When holes in BaCuTeF in P4/nmm is calculated with HSE06 + spin-orbit coupling, the max. power factor/τ (T = 300 K) is 5.5 ×10¹⁰ W/(m K² s), the max. power factor/τ (T = 600 K) is 13 ×10¹⁰ W/(m K² s) and the max. power factor/τ (T = 900 K) is 23 ×10¹⁰ W/(m K² s).
We ran HSE06 + spin-orbit coupling on electrons in InV3O9 in C2/c and found that its S at carrier concentration 1e+18 cm⁻³ and T = 300 K is -665 uV/K, its S at carrier concentration 1e+19 cm⁻³ and T = 300 K is -467 uV/K, its S at carrier concentration 1e+20 cm⁻³ and T = 300 K is -271 uV/K and its S at carrier concentration 1e+21 cm⁻³ and T = 300 K is -87 uV/K.
We ran r²SCAN on CuBeGaSe3 in Cm (at 300 K) and found that its κ_L,a is 10 W/(m·K), its lattice thermal conductivity along [010] is 12 W/(m·K) and its κ_L,c is 9.3 W/(m·K).
When Ag₂MgMnO₄ in P2/m is calculated with r²SCAN+U, the u_rms(Mn) along a at 298 K is 0.060 Å, the root mean square displacement (RMSD) of Mn along the crystallographic b axis at 298 K is 0.059 Å, the Mn c-axis RMS displacement at 298 K is 0.066 Å, the u_rms(O) along a at 298 K is 0.074 Å, the root mean square displacement (RMSD) of O along the crystallographic b axis at 298 K is 0.074 Å and the O c-axis RMS displacement at 298 K is 0.075 Å.
We ran r²SCAN+U on NiWO4 in P2/c (at 300 K) and found that its κ_L,a is 8.4 W/(m·K), its lattice thermal conductivity along [010] is 6.9 W/(m·K) and its κ_L,c is 12 W/(m·K).
When holes in BaTe2 in I4/mcm is calculated with HSE06 + spin-orbit coupling, the S at carrier concentration 1e+18 cm⁻³ and T = 600 K is 504 uV/K, the S at carrier concentration 1e+19 cm⁻³ and T = 600 K is 309 uV/K, the S at carrier concentration 1e+20 cm⁻³ and T = 600 K is 136 uV/K and the S at carrier concentration 1e+21 cm⁻³ and T = 600 K is 46 uV/K.
When Mg₁₅ZnO₁₆ in P4/mmm is calculated with r²SCAN, the high-frequency dielectric constant ε_∞ is 3.08, the lattice contribution to the permittivity ε_latt is 7.25, the index of refraction (n) is 1.76, the refractive index anisotropy (Δn) is 0.000, the reflectivity below the band gap is 0.075 and the electronic polarizability α_e is 29.2 Å³ per formula unit.
When PbSe₂ (lead diselenide) in I4/mcm is calculated with r²SCAN + spin-orbit coupling (remark: The undoped crystal's own electrons and holes change the coefficient by 10 μV/K or more up to 10²⁰ per cm³ at 300 K, up to 10²⁰ at 600 K and up to 10²⁰ at 900 K, and the second set's often at heavier doping and lower temperature too. Those values, of which some even have their sign reversed, hang on the overlap, and on giving electrons and holes the same relaxation time. r2SCAN can close a real gap. HSE06 gives these bands no gap), the electrical conductivity per relaxation time σ/τ of the undoped material at 300 K is 7.9 ×10¹⁸ per Ω m s, the electrical conductivity per relaxation time σ/τ of the undoped material at 600 K is 11 ×10¹⁸ per Ω m s and the electrical conductivity per relaxation time σ/τ of the undoped material at 900 K is 16 ×10¹⁸ per Ω m s.
When the Ge 3d core level of Y5Ge4 in Cmce (reference: germanium, in space group 227) is calculated with r²SCAN, the Fermi-referenced E_B is 27.87 eV, the core-level binding energy shift is -1.49 eV, the initial-state contribution to the core-level shift is -1.24 eV and the final-state screening contribution to the chemical shift is -0.24 eV.
We ran r²SCAN+U on NiSeO₄ (nickel(II) selenate) in Cmcm (at 300 K) and found that its κ_L,a is 13 W/(m·K), its lattice thermal conductivity along [010] is 10 W/(m·K) and its κ_L,c is 9.3 W/(m·K).
We ran r²SCAN+U on MnTi2F9 in C2/m and found that its total magnetic moment per atom is 0.50 μB/atom.
We ran r²SCAN + spin-orbit coupling on NaMgSb in P4/nmm and found that its σ_a/τ (undoped, 600 K) is 2.6e-05 ×10¹⁸ per Ω m s, its σ_a/τ (undoped, 900 K) is 0.0039 ×10¹⁸ per Ω m s, its σ_cc/τ at zero doping and T = 600 K is 1.5e-05 ×10¹⁸ per Ω m s and its σ_cc/τ at zero doping and T = 900 K is 0.0021 ×10¹⁸ per Ω m s.
We ran r²SCAN+U on MgMn₅O₇F in R3m (remark: without LO-TO splitting) and found that its highest phonon wavenumber at q = 0 (without LO–TO splitting) is 604 cm^-1.
We ran r²SCAN+U on ZnGaCrO₄ in Imma and found that its cell volume per atom is 10.3 Å3/atom.
When Bi₃InS₆ in Cmc2₁ is calculated with r²SCAN+rVV10, the upper bound on the polarization switching barrier is 171 meV per atom, the upper bound to the double-well depth of the polar distortion is 67.2 meV per atom, the upper limit of the intrinsic coercive field is 396 MV/cm and the total-energy difference E(nonpolar reference) − E(polar) is 152 meV per atom.
When BaMg₂(PO₄)₂ in R3̄ (at 300 K) is calculated with r²SCAN, the median heat-carrier speed in the most thermally conductive direction is 2.4 km/s and the median phonon scattering time for heat-carrying modes in the direction of best heat conduction is 2.3 ps.
We ran r²SCAN + spin-orbit coupling on holes in Ba₅Sn₃ in I4/mcm (remark: The undoped crystal's own electrons and holes change the coefficient by 10 μV/K or more up to 10²⁰ per cm³ at 300 K, up to 10²⁰ at 600 K and up to 10²¹ at 900 K, and the second set's often at heavier doping and lower temperature too. Those values hang on the overlap, and on giving electrons and holes the same relaxation time. r2SCAN can close a real gap. HSE06 gives these bands no gap) and found that its max. power factor/τ (T = 300 K) is 3.4 ×10¹⁰ W/(m K² s), its max. power factor/τ (T = 600 K) is 6.3 ×10¹⁰ W/(m K² s) and its max. power factor/τ (T = 900 K) is 4.6 ×10¹⁰ W/(m K² s).
We ran r²SCAN+U on Bi2FeCrO6 in R3 and found that its one-dimensional rms displacement of Bi atoms at 298 K is 0.081 Å, its one-dimensional rms displacement of Fe atoms at 298 K is 0.072 Å, its one-dimensional rms displacement of Cr atoms at 298 K is 0.063 Å and its one-dimensional rms displacement of O atoms at 298 K is 0.085 Å.
We ran r²SCAN on SrMgB2O5 in P21/c (at 600 K) and found that its size of cubic forces relative to harmonic forces in per cent for classical thermal motion is 19, its percentage contribution of four-phonon processes to the scattering of heat-carrying phonons is 24 and its percentage contribution of tunneling to thermal conductivity is 46.
When Zn₂P₂Se₆ (zinc phosphorus triselenide) in R3̄ (at 300 K) is calculated with r²SCAN+rVV10, the size of cubic forces relative to harmonic forces in per cent for classical thermal motion is 17, the percentage contribution of four-phonon processes to the scattering of heat-carrying phonons is 13 and the percentage contribution of tunneling to thermal conductivity is 18.
When Ca4Mn3O3(BO3)3(CO3) in P63 is calculated with r²SCAN+U and HSE06, the low-frequency dielectric constant is 9.7.
We ran r²SCAN + spin-orbit coupling on n-type conduction in Bi₂O₂S (bismuth oxysulphide) in P3̄m1 and found that its S at carrier concentration 1e+18 cm⁻³ and T = 900 K is -725 uV/K, its S at carrier concentration 1e+19 cm⁻³ and T = 900 K is -528 uV/K, its S at carrier concentration 1e+20 cm⁻³ and T = 900 K is -337 uV/K and its S at carrier concentration 1e+21 cm⁻³ and T = 900 K is -166 uV/K.
We ran r²SCAN+U on MgMnO₂ in R3̄m (at 300 K) and found that its Λ_median of heat-carrying phonons is 27 nm, its thermal-conductivity-weighted median phonon group velocity is 4.3 km/s and its thermal-conductivity-weighted median phonon lifetime is 6.0 ps.
We ran r²SCAN on YbBi₂O₄I in P4/mmm (at 300 K) and found that its median v_g of heat-carrying phonons along the direction of lowest κ is 1.4 km/s and its median lifetime of heat-carrying phonons along the direction of lowest thermal conductivity is 43 ps.
We ran r²SCAN+rVV10 on Zn₄(P₂S₆)₃ in C2/m (at 300 K) and found that its median v_g of heat-carrying phonons along the direction of lowest κ is 1.2 km/s and its median lifetime of heat-carrying phonons along the direction of lowest thermal conductivity is 16 ps.
When holes in Ca3Ta2O8 in C2/c is calculated with r²SCAN + spin-orbit coupling, the max. power factor/τ (T = 300 K) is 14 ×10¹⁰ W/(m K² s), the max. power factor/τ (T = 600 K) is 16 ×10¹⁰ W/(m K² s) and the max. power factor/τ (T = 900 K) is 15 ×10¹⁰ W/(m K² s).
When LuMoO₄ in C2/c is calculated with r²SCAN+U, the total magnetic moment per atom is 0.00 μB/atom.
We ran r²SCAN + spin-orbit coupling on holes in BiInWO₆ in P3̄1c and found that its (PF/τ)_max (300 K, abs(S) ≥ 100 μV/K) is 2.9 ×10¹⁰ W/(m K² s) and its (PF/τ)_max (600 K, abs(S) ≥ 100 μV/K) is 9.3 ×10¹⁰ W/(m K² s).
When Al2Sn(BO3)2F2 in I41/amd (at 600 K) is calculated with r²SCAN, the size of cubic forces relative to harmonic forces in per cent for classical thermal motion is 17, the percentage contribution of four-phonon processes to the scattering of heat-carrying phonons is 12 and the percentage contribution of tunneling to thermal conductivity is 32.
We ran r²SCAN+rVV10 and PBEsol+U on NiPS4 in P-1 and found that its frequency of the most intense IR-active phonon is 601 cm^-1, its maximum IR mode intensity is 975 km/mol, its total infrared intensity is 3225 km/mol and its maximum polar-mode LO frequency ω_LO is 640 cm^-1.
When LiSrGaN₂ in C2/m is calculated with r²SCAN, the vibrational Helmholtz free energy at 50 K is 63 meV per atom, the vibrational Helmholtz free energy at 100 K is 61 meV per atom, the vibrational Helmholtz free energy at 200 K is 51 meV per atom, the vibrational Helmholtz free energy at 298 K is 34 meV per atom, the vibrational Helmholtz free energy at 600 K is -56 meV per atom and the vibrational Helmholtz free energy at 1000 K is -232 meV per atom.
When LaBiF6 in Amm2 is calculated with r²SCAN (remark: has imaginary modes; without LO-TO splitting), the highest phonon wavenumber at q = 0 (without LO–TO splitting) is 438 cm^-1.